Simulation summary

palladium(IV) fluoride (space group I4_1md); a learned potential, on slabs that it relaxed and DFT didn't; area-weighted surface energy of the Wulff shape (MLIP-relaxed slabs, no DFT relaxation): 0.67 J/m²; surface area share of the dominant form in the equilibrium morphology (slabs relaxed by ML potential, not DFT): 48 %; flatness of the Wulff construction from slabs optimized with a machine-learned interatomic potential and not with DFT: 1.04; Wulff shape elongation (MLIP-relaxed slabs, no DFT relaxation): 1; ECS sphericity from MLFF-relaxed slabs without DFT relaxation: 0.93
Hg2Ti5N4 (space group P-3m1); a learned potential, on slabs that it relaxed and DFT didn't; area-weighted surface energy of the Wulff shape (MLIP-relaxed slabs, no DFT relaxation): 1.46 J/m²; surface area share of the dominant form in the equilibrium morphology (slabs relaxed by ML potential, not DFT): 65 %; flatness of the Wulff construction from slabs optimized with a machine-learned interatomic potential and not with DFT: 1.5; Wulff shape elongation (MLIP-relaxed slabs, no DFT relaxation): 1; ECS sphericity from MLFF-relaxed slabs without DFT relaxation: 0.83
BaNbF6 (space group P-1); a learned potential, on slabs that it relaxed and DFT didn't; area-weighted surface energy of the Wulff shape (MLIP-relaxed slabs, no DFT relaxation): 0.33 J/m²; surface area share of the dominant form in the equilibrium morphology (slabs relaxed by ML potential, not DFT): 22 %; flatness of the Wulff construction from slabs optimized with a machine-learned interatomic potential and not with DFT: 1.01; Wulff shape elongation (MLIP-relaxed slabs, no DFT relaxation): 1.37; ECS sphericity from MLFF-relaxed slabs without DFT relaxation: 0.89
strontium hexafluorogermanate (space group R-3m); a learned potential, on slabs that it relaxed and DFT didn't; area-weighted surface energy of the Wulff shape (MLIP-relaxed slabs, no DFT relaxation): 0.38 J/m²; surface area share of the dominant form in the equilibrium morphology (slabs relaxed by ML potential, not DFT): 74 %; flatness of the Wulff construction from slabs optimized with a machine-learned interatomic potential and not with DFT: 1; Wulff shape elongation (MLIP-relaxed slabs, no DFT relaxation): 1.84; ECS sphericity from MLFF-relaxed slabs without DFT relaxation: 0.86
CuLiNb2S4 (space group R-3m), face: (0 0 1); a learned potential, on slabs that it relaxed and DFT didn't; area-weighted surface energy of the Wulff shape (MLIP-relaxed slabs, no DFT relaxation): 1.24 J/m²; surface area share of the dominant form in the equilibrium morphology (slabs relaxed by ML potential, not DFT): 39 %; flatness of the Wulff construction from slabs optimized with a machine-learned interatomic potential and not with DFT: 1.52; Wulff shape elongation (MLIP-relaxed slabs, no DFT relaxation): 1; ECS sphericity from MLFF-relaxed slabs without DFT relaxation: 0.89; area fraction of {001} facets in the Wulff shape (MLIP-relaxed slabs, no DFT relaxation): 39 %
Gd2O2ClF (space group Amm2); a learned potential, on slabs that it relaxed and DFT didn't; area-weighted surface energy of the Wulff shape (MLIP-relaxed slabs, no DFT relaxation): 0.80 J/m²; surface area share of the dominant form in the equilibrium morphology (slabs relaxed by ML potential, not DFT): 38 %; flatness of the Wulff construction from slabs optimized with a machine-learned interatomic potential and not with DFT: 1.32; Wulff shape elongation (MLIP-relaxed slabs, no DFT relaxation): 1.07; ECS sphericity from MLFF-relaxed slabs without DFT relaxation: 0.87
GaGeMn (space group P4/nmm); a learned potential, on slabs that it relaxed and DFT didn't; area-weighted surface energy of the Wulff shape (MLIP-relaxed slabs, no DFT relaxation): 1.29 J/m²; surface area share of the dominant form in the equilibrium morphology (slabs relaxed by ML potential, not DFT): 60 %; flatness of the Wulff construction from slabs optimized with a machine-learned interatomic potential and not with DFT: 1; Wulff shape elongation (MLIP-relaxed slabs, no DFT relaxation): 1.15; ECS sphericity from MLFF-relaxed slabs without DFT relaxation: 0.94
PbFCl-type calcium hydride chloride (space group P4/nmm), face: (0 0 1); a learned potential, on slabs that it relaxed and DFT didn't; area-weighted surface energy of the Wulff shape (MLIP-relaxed slabs, no DFT relaxation): 0.40 J/m²; surface area share of the dominant form in the equilibrium morphology (slabs relaxed by ML potential, not DFT): 54 %; flatness of the Wulff construction from slabs optimized with a machine-learned interatomic potential and not with DFT: 2.79; Wulff shape elongation (MLIP-relaxed slabs, no DFT relaxation): 1; ECS sphericity from MLFF-relaxed slabs without DFT relaxation: 0.78; area fraction of {001} facets in the Wulff shape (MLIP-relaxed slabs, no DFT relaxation): 54 %